First-principles data

- ZnBeTe$_2$ in P-4m2, tetragonal: HSE06 κ$_L$ along a at room temperature (HSE06, BTE) 21.60 W/mK, HSE06 phonon thermal conductivity in the b direction at room temperature from Boltzmann transport theory 21.60 W/mK, κ$_L$,c (300 K, BTE, HSE06) 18.02 W/mK, cutoff MFP giving half of the total lattice thermal conductivity at room temperature by the BTE with the HSE06 hybrid functional 114.2 nm, isotopically pure mean κ$_L$ at room temperature (HSE06, BTE) 22.36 W/mK, Γ$_{4ph}$/Γ$_{total}$ of heat-carrying modes (300 K, BTE, HSE06) 10.9 %
- In2SbAs in P-4m2: r²SCAN+rVV10 width of the energy window where the principal components of Re ε differ in sign 0.00 eV, CIE 1976 a,b chroma 2, lightness L* 68, redness (a*) 1, b* component in CIE L*a*b* color space 0.8, solar absorptance of a flat surface 62 %
- MgTc in P4/nmm: r²SCAN+rVV10, from the Fermi surface mean plasma energy ħω_p 4.30 eV
- MgAgSb in I-4c2, tetragonal: r2SCAN mass density 6.27 g cm⁻³, energy above the lowest-energy combination of other phases 23 meV atom⁻¹, atomisation energy per atom 2.64 eV atom⁻¹
- BaCaPd in P2$_1$/c, monoclinic: r2SCAN E$_{form}$ -0.45 eV atom⁻¹
- ZnAl$_2$O$_4$ spinel in Fd-3m, cubic: Boltzmann equation in r²SCAN relative coherence contribution to the lattice thermal conductivity at room temperature (BTE, r2SCAN) 3.32 %, anisotropy factor κ$_{lat}$(max)/κ$_{lat}$(min) at room temperature from the BTE with the r2SCAN meta-GGA 1.00, minimum principal component of κ$_{ph}$(300 K) from the BTE at the r²SCAN level 29.18 W/mK, r2SCAN BTE mode-averaged phonon linewidth normalized by frequency at room temperature 0.80 %, average lattice thermal conductivity at room temperature (r2SCAN) 29.18 W/mK [experiment: thermal conductivity = 27.3 W/(m K) (ceramic, 97.0% dense, xenon flash)]
- Nb$_4$V$_2$Si$_5$(001) slab in Ibam, orthorhombic: r2SCAN work function 3.85 eV
- CaGeO$_3$ wollastonite in P-1, triclinic: r2SCAN maximum zone-center phonon frequency without the nonanalytic correction 943 1/cm, strength of the most intense infrared absorption line from 770 to 1250 cm⁻¹, normalised to the whole-spectrum total 15 %, maximum IR mode intensity (770–1250 cm⁻¹) 430 km/mol per formula unit, ΣI_IR/V (770–1250 cm⁻¹) 13.87 km/mol per Å³, frequency of the strongest IR mode between 770 and 1250 cm⁻¹ 771 1/cm
- rhombohedral Al$_4$C$_3$ in R-3m, rhombohedral: Meep, on r²SCAN with the gap of HSE06 polarization extinction ratio (PER) of the wire grid at 248 nm 18.8 dB, WGP transmittance at 248 nm 18 %
- BiInO2 in P21/m, (20-1) surface: r²SCAN+rVV10 surface energy σ 0.73 J m⁻²
- Al$_8$SbAs$_7$ in F-43m, cubic: r2SCAN high-frequency dielectric constant ε$_∞$ (r2SCAN) 8.53
- LiBaCu$_4$V$_3$O$_{13}$ in P2$_1$/m, monoclinic: r²SCAN+U rigidity modulus 37 GPa, modulus of elasticity in tension 99 GPa
- Sc$_3$AlB$_4$ in P-6m2, hexagonal: r2SCAN mass density 3.35 g cm⁻³, energy above the lowest-energy combination of other phases 67 meV atom⁻¹, atomisation energy per atom 5.77 eV atom⁻¹, electronic DOS g(E$_F$) 0.52 per eV per atom
- SrLaEuNbO6 in P-1, (112) surface: r2SCAN (remark: perhaps lowered by a distortion) surface energy σ 0.85 J m⁻²
- Y4GeS3 in I4/mmm: r2SCAN incompressibility 89 GPa
- CuGa$_3$As$_2$Se$_2$ in P-4m2, tetragonal: r2SCAN r2SCAN λ$_{ep}$ at a hole doping of 0.05 h⁺/atom 0.142, logarithmic average frequency of the Eliashberg function α²F(ω) from r2SCAN with 0.05 doped holes per atom 11.2 meV, r2SCAN-based critical temperature for superconductivity in anisotropic theory under p-type doping of 0.05 holes per atom 0.0 K, r2SCAN T$_c$ for p-type doping of 0.05 holes per atom 0.0 K